Calculated properties

Formula; Case; Method; Remark; ⁷¹Ga quadrupolar coupling constant C_Q [MHz]; Quadrupolar asymmetry
low-density amorphous InGaZnO₄ (5.53 g/cm³); "Ga atom (bonded to 4 O; 3.32 Å from the defect) at an O vacancy (charge +2; the missing O was bonded to 2 In and 2 Ga; nearest metals In at 2.3 Å, Ga at 2.5 Å, In at 2.6 Å, Ga at 3.0 Å and Ga at 3.3 Å)"; r2SCAN meta-GGA; "such values missed their lab check; a learned potential made the glass"; -20.8; 0.21